Calculated properties

When TiRuIrAl (No. 99) is calculated with DFT-PBE, the atomic volume is 14.2 Å³/atom.
We ran hybrid DFT (HSE06) on HfTiN2F2 (No. 115) and found that its computed bandgap is 3.56 eV.